Calculated properties

[PBEsol ΔSCF on r2SCAN+rVV10 geometries] uncovered (111) face of CoSi2 with a terminal silicon–cobalt–silicon trilayer, surface Co atom (bonded to 7 Si, and to Hf of the adsorbate; 0.6 Å below the adsorbate-free surface's top heavy atom; one of 3 alike) beside reacted HfI4 (split into HfI3 (on Co and Si) and I (on Co and Si)), coverage 0.91 per nm² (remark: its lab check passed, but had no case like this; its calibration, in a metal, may not carry over; other products may be lower): Co 2p3/2 BE (vs. EF, one-point calibration to experiment) = 778.49 eV
[r2SCAN ΔSCF on r2SCAN+rVV10 geometries] bare Co(0001), surface Co atom (bonded to 9 Co, and to Cl of the adsorbate; level with the adsorbate-free surface's top heavy atom; one of 3 alike) beside the adsorbed product of the step SiCl4 → SiCl3* + Cl*, coverage 1.19 per nm² (remark: its lab check passed, but had no case like this; its calibration, in a metal, may not carry over; the product may have lower forms; about the mean of a spin-split line): Co 2p3/2 BE (vs. EF, one-point calibration to experiment) = 778.23 eV